With RPBE, we obtain for F diffusion along the coincidence interface of Rh(111) with bcc Ta(110) (6:5 coincidence cell, rotation angle 19.5°, Ta strained by -0.4% and -2.4%) (remark: the same calculation in r2SCAN missed its lab check; an idealized interface; the defect probably lies lower away from the interface) an E(F_i) − E(most stable F state there) of 0.62 eV.